Computed values

When a Li2AuGa(110) slab [F-43m] (thickness t = 6.5 Å) is calculated with PBE+rVV10L, the vacuum work function is 3.8 eV.
We ran PBE0@PBE on the (110) surface plane of SiTe2 (silicon ditelluride) [I-42d] (thickness t = 15.5 Å) and found that its valence band maximum below the vacuum level is 6.2 eV.